Simulation summary

NaBaAs (P-6m2) by PET-OMAD-S (machine-learned potential) → arithmetic mean of the Voigt and Reuss shear moduli 12.66 GPa, Young's modulus (Voigt–Reuss–Hill average) 33.35 GPa, C11 58.86 GPa, C12 36.56 GPa, C13 8.51 GPa, C33 54.65 GPa
Sr2ThLi2S5 (C2/m) by HSE06 → calculated energy gap 2.46 eV
ordered Si0.1Ge0.9 (I-4m2), uniaxial strain ε = -1.6% along [110] by r2SCAN (remark: without LO-TO splitting) → maximum zone-center phonon frequency (no LO-TO splitting) 402 1/cm
calcium iron cobalt silicide (Ca2FeCo3Si4) (C222) by r2SCAN → volume per atom 14.9 Å³/atom